Simulation summary

[DFT (r2SCAN)] amorphous InGaZnO4, Zn atom (bonded to 4 O at 1.91 to 2.13 Å), quenched sample no. 4, free of defects (remark: such values missed their lab check; a learned potential made the glass): ⁶⁷Zn quadrupole coupling constant (C_Q) = -22.9 MHz, EFG tensor asymmetry = 0.42